{"compound": "MgPd2Si", "space_group": "#63", "method": "r²SCAN", "ρλ product along the least favorable axis [×10⁻¹⁶ Ω m²]": 18.0}
{"compound": "Ga5Rh3", "space_group": "#2", "method": "r²SCAN", "ρλ product along the least favorable axis [×10⁻¹⁶ Ω m²]": 59.7}
{"compound": "Nb5Ta2V", "space_group": "#139", "method": "r²SCAN", "ρλ product along the least favorable axis [×10⁻¹⁶ Ω m²]": 9.31}
{"compound": "AlBaMgZn2", "space_group": "#107", "method": "r²SCAN", "ρλ product along the least favorable axis [×10⁻¹⁶ Ω m²]": 18.1}
{"compound": "FeMg2Rh3", "space_group": "#123", "method": "r²SCAN", "ρλ product along the least favorable axis [×10⁻¹⁶ Ω m²]": 41.6}
{"compound": "CoFeTi2", "space_group": "#123", "method": "r²SCAN", "ρλ product along the least favorable axis [×10⁻¹⁶ Ω m²]": 11.5, "charge-current spin polarization P_j [%]": 68}
{"compound": "Ni2Zn3", "space_group": "#166", "method": "r²SCAN", "ρλ product along the least favorable axis [×10⁻¹⁶ Ω m²]": 16.2}
{"compound": "NbTi2Zr", "space_group": "#51", "method": "r²SCAN", "ρλ product along the least favorable axis [×10⁻¹⁶ Ω m²]": 22.9}
{"compound": "AlNi4Zr5", "space_group": "#83", "method": "r²SCAN", "ρλ product along the least favorable axis [×10⁻¹⁶ Ω m²]": 27.0}
{"compound": "Al3BNb5", "space_group": "#193", "method": "r²SCAN", "ρλ product along the least favorable axis [×10⁻¹⁶ Ω m²]": 24.5}
{"compound": "Al2CuPt4Y", "space_group": "#166", "method": "r²SCAN", "ρλ product along the least favorable axis [×10⁻¹⁶ Ω m²]": 32.1}
{"compound": "Ba3In2Mg", "space_group": "#123", "method": "r²SCAN", "ρλ product along the least favorable axis [×10⁻¹⁶ Ω m²]": 29.9}
{"compound": "CoPd6Zn", "space_group": "#123", "method": "r²SCAN", "ρλ product along the least favorable axis [×10⁻¹⁶ Ω m²]": 10.8, "charge-current spin polarization P_j [%]": 26}
{"compound": "AlH4Th2", "space_group": "#140", "method": "r²SCAN", "ρλ product along the least favorable axis [×10⁻¹⁶ Ω m²]": 30.5}
{"compound": "Ag8SnZn2", "space_group": "#12", "method": "r²SCAN", "ρλ product along the least favorable axis [×10⁻¹⁶ Ω m²]": 14.3}
{"compound": "In3IrSr", "space_group": "#62", "method": "r²SCAN", "ρλ product along the least favorable axis [×10⁻¹⁶ Ω m²]": 35.1}